Calculated properties

Formula; Case; Theory; Remark; Result
V_O in a monoclinic-HfO2(010) stack between TiN(001) electrodes; N = 9.4×10¹³ cm⁻², m-HfO2 site coordinated to 3 Hf, 6.5 Å from the electrode's outermost plane at interface 1; HSE06; one site in one model; "equilibrium defect charge state at the electrode's Fermi level 0.00 e; defect-induced gain in Bader electrons of the electrode 0.00; shortest distance across the vacancy, Hf-Hf 3.24 Å"
isolated system of one neutral hydrogen atom and one neutral silicon atom; lowest state found, referenced to the free atoms; scalar-relativistic LDA; not checked against measurements; "interaction energy at a separation of 0.05 Å 2939.7 eV; interaction energy at a separation of 0.07 Å 1894.6 eV; interaction energy at a separation of 0.1 Å 1145.0 eV; interaction energy at a separation of 0.125 Å 811.7 eV; interaction energy at a separation of 0.15 Å 600.1 eV; interaction energy at a separation of 0.2 Å 358.1 eV"
gaseous SO2F; name: fluorodioxosulfur; ωB97M-V//ωB97X-D3(BJ); -; "contribution of oxygen 2p atomic orbitals to the molecular orbital holding the excess electron in the relaxed anion 55 %; contribution of sulfur 3p atomic orbitals to the molecular orbital holding the excess electron in the relaxed anion 15 %; contribution of sulfur 3s atomic orbitals to the molecular orbital holding the excess electron in the relaxed anion 15 %; contribution of fluorine 2p atomic orbitals to the molecular orbital holding the excess electron in the relaxed anion 9 %; added-electron orbital character not attributable to occupied free-atom shells (geometry-optimized anion) 6 %; RMS radius of the excess-electron orbital in the relaxed anion 1.6 Å"
gaseous VO2F; name: fluorodioxovanadium; CCSD(T)//ωB97X-D3(BJ); "not checked against measurements; a large triples correction"; VDE of the anion 2.75 eV
gas-phase ion-pair formation e⁻ + Rh(MeCp)(CO) → Rh(MeCp)⁻ + CO⁺ + e⁻; -; ωB97M-V//ωB97X-D3(BJ); "not checked against measurements; a ground state's spin is unsure"; thermochemical threshold at 0 K 15.50 eV
the gas-phase dissociative ionization e⁻ + nHexNH2 → CH3CH2CH2CH2CH2CH2NH⁺ (rearranged) + H + 2 e⁻; parent molecule: hexylamine; r²SCAN-D4//ωB97X-D3(BJ); -; thermochemical threshold at 0 K 9.23 eV
cassiterite (SnO2); Va_{O}, charge 0, atom: Sn with 5 O at 2.06 to 2.07 Å, 2.0 Å from the defect; HSE06 ΔSCF on r²SCAN geometries; "such values missed their lab check, which had only other elements; less sure, as charge may have moved towards the hole"; Sn 3d binding energy shift with respect to the pristine bulk -0.25 eV
Si (001) (2×1 phase, H-capped elsewhere); band of the umbrella of SiH3 bonded to Ge (one mode per cell) at the reacting site after the step SiH3Cl(g) → SiH3* + Cl* (at the two atoms of one dimer (bare Ge and bare Ge)), 2.4 nm² per periodic cell; PBEsol; the product may have lower forms; harm. freq. 794 cm^-1